Computed values

PBEsol on HSE06 geometries predicts that Sc on Zr's site next to Sc on Zr's site in monoclinic ZrO2 (space group P21/c) (charge -1, spin 1/2, about C1 symmetry, nucleus: Zr with 7 O at 2.05 to 2.24 Å, 2.24 Å from the atom with the most spin) (remark: this charge is never the stable one; the isotropic part lacks core polarization) has an axial ⁹¹Zr hyperfine coupling b (A∥ = a + 2b) of 0.34 MHz.